Simulation summary

When Ru(tmm)(CO)3 adsorbed on Ru(10-15) precovered with 8.9 CO per nm² (1.69 nm² cell, tmm: trimethylenemethane) is calculated with rev-vdW-DF2 (remark: an adsorbed state may be short-lived), the shortest bond from adsorbate Ru to surface Ru is 2.75 Å, the shortest bond from adsorbate C to surface Ru is 2.10 Å, the shortest bond from adsorbate O to surface Ru is 2.17 Å, the longest Ru-C bond length within the adsorbate is 2.23 Å, the longest C-C bond length within the adsorbate is 1.46 Å and the longest C-O bond length within the adsorbate is 1.23 Å.